DFT results

At the r²SCAN level, Sn3PtSe8 (P-3m1) (+2% biaxial strain in the (0001) plane) shows a calculated electronic band gap of 0.00 eV.

According to LDA, Re1 S3 Se1 V1 (No. 156) (on the lattice of WReS3Se) has a magnetic moment per atom of 0.10 μ_B/atom.

According to optB88-vdW, Al1 B7 N8 (No. 25) has a V/N of 9.6 A^3/atom.

According to rev-vdW-DF2, WReS2Se2 (P3m1) has a formation energy of -0.49 eV atom⁻¹.